Computed values

Q: What does HSE12s give for a neutral vacant Mg site in Sn3Mg4Ca in #123 (32-atom cell)?
A: The electronic DOS in a window of about ±0.4 eV centered on the Fermi energy is 0.195 states/eV per atom.

Q: What does MGGAC give for a Ge dopant on a Mo site in cubic MoBaO3 (14.3% Ge)?
A: The electronic DOS in a window of about ±0.4 eV centered on the Fermi energy is 0.337 states/eV per atom.

Q: What does BEEF-vdW give for substitutional Ga in hexagonal close-packed Ru (1 in 36)?
A: The electronic DOS in a window of about ±0.4 eV centered on the Fermi energy is 0.913 states/eV per atom.

Q: What does v2-sregTM give for a neutral Au-on-Ru antisite in La5Ru2Au in Fmmm (32-atom cell)?
A: The electronic DOS in a window of about ±0.4 eV centered on the Fermi energy is 1.006 states/eV per atom.

Q: What does r2SCAN+D3(BJ) give for a neutral Y-on-Bi antisite in YGeBi in Cmcm (30-atom cell)?
A: The electronic DOS in a window of about ±0.4 eV centered on the Fermi energy is 0.381 states/eV per atom.

Q: What does TASK give for a neutral interstitial B atom in BiIn10Au4 in #2 (30-atom cell)?
A: The electronic DOS in a window of about ±0.4 eV centered on the Fermi energy is 0.318 states/eV per atom.

Task: estimate the optPBE-vdW result for a neutral Pt vacancy in PtNiCu2 in P4/mmm (32-atom cell).
Answer: electronic DOS in a window of about ±0.4 eV centered on the Fermi energy 1.280 states/eV per atom, total spin moment m_s of the cell 0.001 Bohr magnetons and maximum local spin moment 0.000 Bohr magnetons

Task: estimate the GAM result for Co substituting for Cu in Ti4CuGaN2 in P-6m2 (1 in 4).
Answer: electronic DOS in a window of about ±0.4 eV centered on the Fermi energy 0.612 states/eV per atom

Q: What does PBEsol give for a Ta dopant on a Co site in C15 Co2Ti in #227 (1 in 16)?
A: The electronic DOS in a window of about ±0.4 eV centered on the Fermi energy is 1.371 states/eV per atom.

Q: What does r²SCAN give for a Sc dopant on a Ta site in WTa in #129 (1 in 16)?
A: The electronic DOS in a window of about ±0.4 eV centered on the Fermi energy is 0.760 states/eV per atom.

Task: estimate the r²SCAN result for PbCuYbSe3 in #63 (remark: doubtful).
Answer: electronic DOS in a window of about ±0.4 eV centered on the Fermi energy 2.115 states/eV per atom

Task: estimate the mBEEF result for AlPtLi2 in #216 (remark: doubtful).
Answer: electronic DOS in a window of about ±0.4 eV centered on the Fermi energy 0.341 states/eV per atom

Task: estimate the SOGGA11 result for a neutral N vacancy (site 2 of 2) in Sc3Hf2ZrN6 in C2/m (36-atom cell).
Answer: electronic DOS in a window of about ±0.4 eV centered on the Fermi energy 0.234 states/eV per atom

Q: What does BEEF-vdW give for a Sn dopant on an As site in Ni9Fe2As in #123 (1 in 4)?
A: The electronic DOS in a window of about ±0.4 eV centered on the Fermi energy is 0.856 states/eV per atom, the spin polarisation in the vicinity of the Fermi level is -49.05 %, the total spin moment m_s of the cell is 40.39 Bohr magnetons and the maximum local spin moment is 2.900 Bohr magnetons.

Task: estimate the r²SCAN result for a Fe dopant on a Ni site in Cu2NiIrSc4 in #166 (1 in 4).
Answer: electronic DOS in a window of about ±0.4 eV centered on the Fermi energy 0.631 states/eV per atom

Task: estimate the HISS+SOC result for a neutral vacant Mo site in CrMoWC3 in #156 (24-atom cell) (remark: doubtful: the average over energy may be far from the value at the Fermi level itself, and can even change the other way).
Answer: electronic DOS in a window of about ±0.4 eV centered on the Fermi energy 0.180 states/eV per atom

Task: estimate the HSEsol result for Au substituting for Pt (site 1 of 3) in La2Pt4Al3Si in P-4m2 (1 in 16).
Answer: electronic DOS in a window of about ±0.4 eV centered on the Fermi energy 0.472 states/eV per atom

Task: estimate the optPBE-vdW result for Ag substituting for Rh (11-fold site) in ScRh6P4 in P-6 (1 in 18).
Answer: electronic DOS in a window of about ±0.4 eV centered on the Fermi energy 0.449 states/eV per atom

Task: estimate the PBEsol result for Zn4Pd3Mn in #123.
Answer: electronic DOS in a window of about ±0.4 eV centered on the Fermi energy 0.427 states/eV per atom, spin polarisation in the vicinity of the Fermi level -18.97 % and maximum local spin moment 2.968 Bohr magnetons

Q: What does PBEsol give for a P dopant on a C site in Hf4C2AsTe in #187 (1 in 8)?
A: The electronic DOS in a window of about ±0.4 eV centered on the Fermi energy is 0.286 states/eV per atom.

Q: What does HSE06 give for Al5InBa5 in #187?
A: The electronic DOS in a window of about ±0.4 eV centered on the Fermi energy is 0.549 states/eV per atom.

Q: What does PBEsol give for SnTiS4 in #14?
A: The electronic DOS in a window of about ±0.4 eV centered on the Fermi energy is 0.416 states/eV per atom.

Task: estimate the HSE06 result for a Mn dopant on a Ru site (site 2 of 2) in six-layer hexagonal RuBaO3 (1 in 6) (remark: doubtful: the cells may be in different spin or electronic states, so their differences needn't come from the stated change).
Answer: electronic DOS in a window of about ±0.4 eV centered on the Fermi energy 0.130 states/eV per atom

Q: What does SCAN+rVV10 give for C substituting for P in Ca5SbP2 in Fmmm (1 in 8)?
A: The electronic DOS in a window of about ±0.4 eV centered on the Fermi energy is 0.269 states/eV per atom.